At the r²SCAN level, Pd$_4$Ni (space group I4/mmm) shows a total magnetic moment per atom of 0.43 μB/atom.
At the HSE level, Zr$_6$RuSi$_2$ (space group P$\bar{6}$2m) shows a volume per atom of 19.5 Å³/atom.
According to HSE, AgBC$_4$P$_4$ (space group P$\bar{4}$3m) has an energy at which optical absorption first reaches 10 per micrometre of 4.174 eV, a R(589 nm) of 11.16 %, a refractive index at 589 nm of 2.003, an extinction coefficient at 589 nm of 0.000, a refractive index at 193 nm of 1.541 and an extinction coefficient at 193 nm of 0.943.
According to HSE, AgCuAl2S4 (space group I-42m) (at 20 GPa) has a relative volume variation of -15.97 %.
According to HSE, Mg5Hg2Se7 (space group R3m) has a computed band gap of 1.49 eV.
According to N12, Sn5STe4 (space group Imm2) has a volume per atom of 30.9 Å³/atom.
According to RPA@r2SCAN, Ir$_7$Sn (space group Fm$\bar{3}$m) has a ΔE$_f$ of -0.03 eV per atom.
According to GGA-PBEsol, PbNiPt$_2$O$_6$ (space group Cmmm) has a volume per atom of 11.9 Å³/atom.